[DFT-PBEsol] Ca4Sn3GeN8 (R-3m), He_i× center, pure-element reservoirs, 32-atom supercell: formation energy = 2.06 eV
[hybrid DFT (HSE06)] AuSb (Fm-3m), (110) face, slab thickness = 10.0 Å: work function = 4.80 eV
[HSEsol] Ba2CN2Br2 (C2/m): electron effective mass = 0.42 m_e
[HISS] Co4AgAl5 (P4/mmm), (110) face, slab thickness = 8.0 Å (remark: doubtful: it includes the strain energy of another functional's geometry): surface energy = 2.27 J/m2
[DFT (r2SCAN)] Zr2CN (P3m1), neutral C vacancy (site 3 of 3), 36-atom cell: mean outward shift of the defect site's first shell of neighbours = 0.105 Å, largest shift of a host atom = 0.114 Å
[DFT-PBEsol] In2HfSiO7 (Cm): shear modulus (Hill average) = 43.10 GPa, Young's modulus (Hill average) = 115.9 GPa, highest zone-centre vibration of the computed cell = 1019 cm⁻¹, Poisson's ratio (Hill average) = 0.344, longitudinal speed of sound in a polycrystal = 5.446 km/s, transverse speed of sound in a polycrystal = 2.654 km/s
[r2SCAN+rVV10] Zr4N5 (C2/m), (001) face, slab thickness = 13.6 Å: surface energy = 1.64 J/m2
[DFT (r2SCAN)] Hf6NiSe2 (P31m): density of states within about 0.4 eV of the Fermi level = 0.547 states/eV per atom
[hybrid DFT (HSE06)] Zr8ZnN4 (P-1), Zn_i× center, pure-element reservoirs, 26-atom supercell (remark: doubtful: it includes the strain energy of another functional's geometry): formation energy = 1.33 eV
[SCAN+rVV10] Hf9Se2S16 (R3m), far pair (remark: doubtful: it includes the strain energy of another functional's geometry): interaction energy of the pair (negative for attraction) = -0.003 eV
[hybrid DFT (HSE06)] Zr3IrRhAuZn3 (P3), neutral Zn vacancy, 27-atom cell: density of states within about 0.4 eV of the Fermi level = 0.492 states/eV per atom
[MACE-MPA-0 (machine-learned potential)] YAu3Ga2 (C2/m): volume = 19.5 Å³/atom
[HSE12] Mg2Au4Sn (C2/m), Ga_Au center (next to 8 Au and 6 Mg), 1-in-24 replacement: density of states within about 0.4 eV of the Fermi level = 0.205 states/eV per atom
[DFT-PBEsol] Al6PAs5 (C2), (100) face, slab thickness = 17.9 Å: electron affinity = 4.54 eV
[DFT (r2SCAN)] Ni2CuAl3 (P4/mmm), Mn substituting for Cu, 1 in 4: substitution energy = 0.29 eV
[hybrid DFT (HSE06)] BeCd3S4 (P-43m), Sb_S center, 1-in-16 replacement: calculated widest gap near the Fermi level = 1.210 eV, calculated gap between filled and empty levels = 0.113 eV, net spin moment of the cell = 1 μB, largest spin moment on one atom = 0.393 μB